Simulation summary

ScNbN2O (No. 65), [010] axis strained uniaxially by +2% by PET-OMAD-S (machine-learned potential) => elastic strain energy 2.874 meV/atom, uniaxial stress σ (positive in tension) 3.048 GPa